DFT results

crystal	space group	case	method	remark	result
Lu2AgC	R-3m	-	GGA-PBEsol	-	direction-averaged ρλ 11.77 10⁻¹⁶ Ω m²; product of resistivity and electron mean free path in the ab plane 10.46 10⁻¹⁶ Ω m²; ρλ along the c-axis 15.67 10⁻¹⁶ Ω m²; VRH Poisson's ratio 0.295; longitudinal sound velocity v_l (polycrystalline) 3.701 km s⁻¹; polycrystalline shear wave velocity 1.994 km s⁻¹
WPt2Ni	I-4m2	on the lattice of TaPt2Ni	GGA-PBEsol	-	direction-averaged ρλ 10.45 10⁻¹⁶ Ω m²; product of resistivity and electron mean free path in the ab plane 8.132 10⁻¹⁶ Ω m²; ρλ along the c-axis 24.30 10⁻¹⁶ Ω m²
rhombohedral Ag₂ZnIn	#160	-	GGA-PBEsol	-	direction-averaged ρλ 10.12 10⁻¹⁶ Ω m²; product of resistivity and electron mean free path in the ab plane 9.796 10⁻¹⁶ Ω m²; ρλ along the c-axis 10.83 10⁻¹⁶ Ω m²; VRH Poisson's ratio 0.411; longitudinal sound velocity v_l (polycrystalline) 3.187 km s⁻¹; polycrystalline shear wave velocity 1.237 km s⁻¹
HfAlC2	P4/mmm	-	GGA-PBEsol	-	direction-averaged ρλ 7.946 10⁻¹⁶ Ω m²; product of resistivity and electron mean free path in the ab plane 10.17 10⁻¹⁶ Ω m²; ρλ along the c-axis 5.527 10⁻¹⁶ Ω m²; VRH Poisson's ratio 0.268; longitudinal sound velocity v_l (polycrystalline) 6.508 km s⁻¹; polycrystalline shear wave velocity 3.662 km s⁻¹
rhombohedral CuZr₂N	#160	-	GGA-PBEsol	-	direction-averaged ρλ 27.45 10⁻¹⁶ Ω m²; product of resistivity and electron mean free path in the ab plane 24.19 10⁻¹⁶ Ω m²; ρλ along the c-axis 37.58 10⁻¹⁶ Ω m²; VRH Poisson's ratio 0.349; longitudinal sound velocity v_l (polycrystalline) 5.531 km s⁻¹; polycrystalline shear wave velocity 2.666 km s⁻¹
rhombohedral SrAg₂Zn	#166	-	GGA-PBEsol	-	direction-averaged ρλ 12.33 10⁻¹⁶ Ω m²; product of resistivity and electron mean free path in the ab plane 10.01 10⁻¹⁶ Ω m²; ρλ along the c-axis 22.99 10⁻¹⁶ Ω m²; VRH Poisson's ratio 0.304; longitudinal sound velocity v_l (polycrystalline) 3.375 km s⁻¹; polycrystalline shear wave velocity 1.792 km s⁻¹
tetragonal MgPt₂Ga	#139	-	GGA-PBEsol	-	direction-averaged ρλ 12.19 10⁻¹⁶ Ω m²; product of resistivity and electron mean free path in the ab plane 20.38 10⁻¹⁶ Ω m²; ρλ along the c-axis 6.762 10⁻¹⁶ Ω m²; VRH Poisson's ratio 0.341; longitudinal sound velocity v_l (polycrystalline) 4.322 km s⁻¹; polycrystalline shear wave velocity 2.126 km s⁻¹
trigonal PtAuIn₂	#164	-	GGA-PBEsol	doubtful	direction-averaged ρλ 10.18 10⁻¹⁶ Ω m²; ρλ along the c-axis 16.72 10⁻¹⁶ Ω m²
ScPtZn	I4mm	-	GGA-PBEsol	-	direction-averaged ρλ 16.65 10⁻¹⁶ Ω m²; product of resistivity and electron mean free path in the ab plane 14.09 10⁻¹⁶ Ω m²; ρλ along the c-axis 26.10 10⁻¹⁶ Ω m²; VRH Poisson's ratio 0.348
tetragonal TaWMoRh	#99	-	GGA-PBEsol	-	direction-averaged ρλ 8.661 10⁻¹⁶ Ω m²; product of resistivity and electron mean free path in the ab plane 8.130 10⁻¹⁶ Ω m²; ρλ along the c-axis 9.959 10⁻¹⁶ Ω m²; VRH Poisson's ratio 0.348; longitudinal sound velocity v_l (polycrystalline) 5.122 km s⁻¹; polycrystalline shear wave velocity 2.472 km s⁻¹
ScCdAg2	P4mm	-	GGA-PBEsol	-	direction-averaged ρλ 11.70 10⁻¹⁶ Ω m²; product of resistivity and electron mean free path in the ab plane 12.11 10⁻¹⁶ Ω m²; ρλ along the c-axis 10.95 10⁻¹⁶ Ω m²; VRH Poisson's ratio 0.362
SrMgZn2	R-3m	-	GGA-PBEsol	-	direction-averaged ρλ 12.81 10⁻¹⁶ Ω m²; product of resistivity and electron mean free path in the ab plane 10.79 10⁻¹⁶ Ω m²; ρλ along the c-axis 20.48 10⁻¹⁶ Ω m²; VRH Poisson's ratio 0.295; longitudinal sound velocity v_l (polycrystalline) 3.796 km s⁻¹; polycrystalline shear wave velocity 2.046 km s⁻¹
cubic RuPdSi₂	#225	-	GGA-PBEsol	-	direction-averaged ρλ 6.589 10⁻¹⁶ Ω m²
tetragonal Zr₂CuSn	#123	-	GGA-PBEsol	-	direction-averaged ρλ 10.41 10⁻¹⁶ Ω m²; product of resistivity and electron mean free path in the ab plane 9.452 10⁻¹⁶ Ω m²; ρλ along the c-axis 13.05 10⁻¹⁶ Ω m²; VRH Poisson's ratio 0.346; longitudinal sound velocity v_l (polycrystalline) 4.625 km s⁻¹; polycrystalline shear wave velocity 2.243 km s⁻¹
tetragonal PdCuZnAl	#99	-	GGA-PBEsol	-	direction-averaged ρλ 8.479 10⁻¹⁶ Ω m²; product of resistivity and electron mean free path in the ab plane 8.244 10⁻¹⁶ Ω m²; ρλ along the c-axis 8.991 10⁻¹⁶ Ω m²; VRH Poisson's ratio 0.362
cubic WCu₃	#221	-	r²SCAN	doubtful	direction-averaged ρλ 8.483 10⁻¹⁶ Ω m²
tetragonal WNb₂Al	#123	-	GGA-PBEsol	-	direction-averaged ρλ 12.24 10⁻¹⁶ Ω m²; product of resistivity and electron mean free path in the ab plane 11.12 10⁻¹⁶ Ω m²; ρλ along the c-axis 15.32 10⁻¹⁶ Ω m²; VRH Poisson's ratio 0.325; longitudinal sound velocity v_l (polycrystalline) 5.423 km s⁻¹; polycrystalline shear wave velocity 2.762 km s⁻¹
cubic MoCu₂	#227	on the lattice of MoNi2	r²SCAN	doubtful: two programs disagree under PBEsol	direction-averaged ρλ 8.781 10⁻¹⁶ Ω m²
tetragonal RhIn₂	#123	-	GGA-PBEsol	-	direction-averaged ρλ 10.95 10⁻¹⁶ Ω m²; product of resistivity and electron mean free path in the ab plane 8.878 10⁻¹⁶ Ω m²; ρλ along the c-axis 20.58 10⁻¹⁶ Ω m²; E − E(I4/mcm) 22.01 meV/atom; VRH Poisson's ratio 0.310; longitudinal sound velocity v_l (polycrystalline) 4.437 km s⁻¹
tetragonal Y₂AuCu	#123	-	GGA-PBEsol	-	direction-averaged ρλ 12.51 10⁻¹⁶ Ω m²; product of resistivity and electron mean free path in the ab plane 13.15 10⁻¹⁶ Ω m²; ρλ along the c-axis 11.39 10⁻¹⁶ Ω m²; VRH Poisson's ratio 0.321; longitudinal sound velocity v_l (polycrystalline) 3.996 km s⁻¹; polycrystalline shear wave velocity 2.050 km s⁻¹
tetragonal Sc₂IrAg	#123	-	GGA-PBEsol	-	direction-averaged ρλ 12.03 10⁻¹⁶ Ω m²; product of resistivity and electron mean free path in the ab plane 14.00 10⁻¹⁶ Ω m²; ρλ along the c-axis 9.381 10⁻¹⁶ Ω m²; VRH Poisson's ratio 0.356; longitudinal sound velocity v_l (polycrystalline) 4.301 km s⁻¹; polycrystalline shear wave velocity 2.034 km s⁻¹
tetragonal YHfIr₂	#123	-	GGA-PBEsol	-	direction-averaged ρλ 12.03 10⁻¹⁶ Ω m²; product of resistivity and electron mean free path in the ab plane 16.07 10⁻¹⁶ Ω m²; ρλ along the c-axis 8.001 10⁻¹⁶ Ω m²; VRH Poisson's ratio 0.350; longitudinal sound velocity v_l (polycrystalline) 4.074 km s⁻¹; polycrystalline shear wave velocity 1.957 km s⁻¹
tetragonal TiPtPd₂	#123	-	GGA-PBEsol	-	direction-averaged ρλ 37.21 10⁻¹⁶ Ω m²; product of resistivity and electron mean free path in the ab plane 34.81 10⁻¹⁶ Ω m²; ρλ along the c-axis 43.17 10⁻¹⁶ Ω m²; VRH Poisson's ratio 0.286; longitudinal sound velocity v_l (polycrystalline) 5.407 km s⁻¹; polycrystalline shear wave velocity 2.958 km s⁻¹
tetragonal MgSc₂In	#123	-	SG4	-	direction-averaged ρλ 16.37 10⁻¹⁶ Ω m²; product of resistivity and electron mean free path in the ab plane 14.97 10⁻¹⁶ Ω m²; ρλ along the c-axis 20.12 10⁻¹⁶ Ω m²; VRH Poisson's ratio 0.249; longitudinal sound velocity v_l (polycrystalline) 5.134 km s⁻¹; polycrystalline shear wave velocity 2.967 km s⁻¹